DFT results

monoclinic V$_3$CaO$_8$ (space group C2/m, No. 12) by r²SCAN+U -> ΔH$_f$ -2.62 eV/atom
tetragonal Os$_2$Ta (space group I4$_1$/amd, No. 141) by r2SCAN -> ΔH$_f$ -0.22 eV/atom